holmium indium nitride Ho3InN (Pm-3m), (210) face by r2SCAN meta-GGA → work function 3.3 eV
(110) intermetallic Zr2TcCo surface (Fm-3m) by r2SCAN meta-GGA → work function 4.2 eV
(12-32) intermetallic Mg2Pd3In surface (R-3m) by r2SCAN meta-GGA → work function 4.0 eV
scandium copper silicide Sc3CuSi2 (Pnma), (013) face by r2SCAN+rVV10 → work function 4.1 eV
Co2VSi (Fm-3m), (211) surface by r2SCAN meta-GGA → work function 4.3 eV
(001) intermetallic BaMg10Ag2 surface (Fmmm) by r2SCAN meta-GGA → work function 2.7 eV
(011) F6NO2Pt surface (Cmmm) by r2SCAN+rVV10 → work function 8.1 eV
lanthanum cobalt antimonide LaCoSb2 (P4/nmm), (100) face by r2SCAN meta-GGA → work function 3.7 eV